Simulation summary

Sr<sub>2</sub>Ir<sub>2</sub>AlSi (space group No. 99), under biaxial strain of -4.5% in the (001) plane | vdW-DF-cx (remark: doubtful: it relaxed to a cell whose proportions differ from the given one's by over 8%) | calculated bandgap: 0.00 eV
MgHfGa<sub>6</sub> (space group No. 123) | hybrid DFT (HSE06) | calculated bandgap: 0.00 eV
Zn<sub>4</sub>As<sub>2</sub>IBr (space group No. 82) | DD-r²SCANH | calculated bandgap: 2.54 eV
MgCN<sub>2</sub> (space group No. 166), under biaxial strain of -1% in the (11-20) plane | EV93 | calculated bandgap: 4.10 eV